Computed values

[OFR2] Hf5ZrSn2Ge (Amm2): density of states within about 0.2 eV of the Fermi energy = 0.359 states/eV per atom
[r2SCAN meta-GGA] fluorite-type neptunium dihydride (remark: not the ground state; doubtful: the cell's symmetry or starting geometry may have kept it from a lower structure): density of states within about 0.2 eV of the Fermi energy = 0.876 states/eV per atom, ⟨v_F⟩ = 1.767 10⁵ m/s, spin polarisation near the Fermi level = 64.37 %
[SG4] Pt3B2 (Imma): density of states within about 0.2 eV of the Fermi energy = 0.379 states/eV per atom
[r2SCAN meta-GGA] Ir3CuAl4 (Pmmm): density of states within about 0.2 eV of the Fermi energy = 0.362 states/eV per atom
[WC] UWN4 (P4/mmm), (001)-plane biaxial strain: +1%: density of states within about 0.2 eV of the Fermi energy = 0.411 states/eV per atom
[MS-B86bl] PdCo3GeSi3 (R3), external pressure of 10 GPa: density of states within about 0.2 eV of the Fermi energy = 0.416 states/eV per atom
[TM] HfPdAs (P-62m): density of states within about 0.2 eV of the Fermi energy = 0.626 states/eV per atom
[r2SCAN meta-GGA] Ag8Ga (I4/mmm): density of states within about 0.2 eV of the Fermi energy = 0.290 states/eV per atom
[r2SCAN meta-GGA] CoNiMn2 (P-6m2), cell parameters taken from CoNiPt2 (remark: doubtful: two programs disagree under PBEsol): density of states within about 0.2 eV of the Fermi energy = 0.835 states/eV per atom, spin polarisation near the Fermi level = -60.95 %, largest on-site spin moment = 3.865 μB
[GGA-PBEsol] LaPd2 (Fd-3m), cell parameters taken from YbPd2 (remark: doubtful: two programs disagree under PBEsol): density of states within about 0.2 eV of the Fermi energy = 0.519 states/eV per atom
[GGA-PBEsol] Mn7Pt (P4/mmm) (remark: not the ground state; doubtful): density of states within about 0.2 eV of the Fermi energy = 1.379 states/eV per atom, spin polarisation near the Fermi level = 7.58 %, largest on-site spin moment = 0.939 μB
[DFT-LDA] MgIn (C2/m): density of states within about 0.2 eV of the Fermi energy = 0.429 states/eV per atom
[r2SCAN meta-GGA] Y2Ag2Cd3 (C2/m): density of states within about 0.2 eV of the Fermi energy = 0.594 states/eV per atom
[TM] V8Al (Immm): density of states within about 0.2 eV of the Fermi energy = 1.334 states/eV per atom
[HSE06 hybrid DFT] Ti2Ni4ZnAl (P-3m1), -1.2% [1-100] uniaxial strain: density of states within about 0.2 eV of the Fermi energy = 0.622 states/eV per atom, E_strained − E_unstrained = 0.796 meV/atom, stress along the uniaxial loading direction (positive for tension) = -1.728 GPa
[r2SCAN meta-GGA] VAu5Ag2 (I4/mmm): density of states within about 0.2 eV of the Fermi energy = 0.495 states/eV per atom, spin polarisation near the Fermi level = 37.57 %, largest on-site spin moment = 2.550 μB